orthorhombic Y4GeCBi (Cmcm)
functional: r²SCAN
unscreened Drude ħω_p: 2.41 eV
energy of the lowest plasmon mode: 14.31 eV
solar absorptance at zero transmittance: 58 %
T_vis of a 10 nm film: 33 %
spectral extent of optical hyperbolicity: 0.00 eV
mean imaginary dielectric constant ε₂ due to interband transitions at wavelengths of 800 to 2500 nm: 16

cubic PdCr2Se4 (Fd-3m)
functional: r²SCAN
Fermi-level density of states: 0.45 per eV per atom

monoclinic PdPt2Sn4 (C2/m)
functional: r²SCAN
number of 5p electrons per tin atom in filled states: 2.5
band center ε_5p − E_F of occupied Sn states: -3.41 eV

tetragonal Y3RhIr2 (P4/mmm)
functional: r²SCAN
small-sphere absorption in water over the 400–700 nm range: 25 μm²/μm³
small-sphere absorption in water over the 700–1350 nm range: 4.5 μm²/μm³

cubic Ba2LuFeO6 (Fm-3m)
functional: r2SCAN+U
⟨μ_spin(Fe)⟩ including induced moments: 3 μ_B

rhombohedral SrMgAg4Sn2 (R-3m)
functional: r²SCAN
number of 4d electrons per silver atom in filled states: 9.9
band center ε_4d − E_F of occupied Ag states: -5.38 eV
number of 5s electrons per tin atom in filled states: 1.7
band center ε_5s − E_F of occupied Sn states: -7.58 eV
number of 5p electrons per tin atom in filled states: 3.6
band center ε_5p − E_F of occupied Sn states: -2.70 eV

Ho2Au2Sn (P42/mnm)
functional: r²SCAN
reflectance at 450 nm: 58 %
reflectance at 550 nm: 62 %
reflectance at 633 nm: 59 %
reflectance at 650 nm: 59 %

orthorhombic Cu(O2)(SeO3) (P212121)
functional: r²SCAN
m*_h,b: 4.7 mₑ
hole effective mass along the c axis: 7.3 mₑ
m_h* along a: 18 mₑ

trigonal La2MgAg3 (P-3m1)
functional: r²SCAN
CIELAB lightness L*: 80
CIE 1976 a* coordinate: 1
b* value: 11
C*_ab: 11

orthorhombic MoCo2Rh (Amm2)
functional: r²SCAN
nearest-neighbour bond length d(Mo–Co): 2.53 Å
nearest-neighbour bond length d(Co–Rh): 2.57 Å

La2IrPdAs2O2 (P-4m2)
functional: r²SCAN
imaginary dielectric function ε_2 (interband only) at 0.5 eV: 16
imaginary dielectric function ε_2 (interband only) at 0.75 eV: 15
imaginary dielectric function ε_2 (interband only) at 1 eV: 9.0
imaginary dielectric function ε_2 (interband only) at 1.25 eV: 1.9
imaginary dielectric function ε_2 (interband only) at 1.5 eV: 0.60
imaginary dielectric function ε_2 (interband only) at 2 eV: 1.4

GdMgNi4 (F-43m)
functional: r²SCAN
magnetic polarization J: 0.88 T
spin polarization P at the Fermi energy: 53 %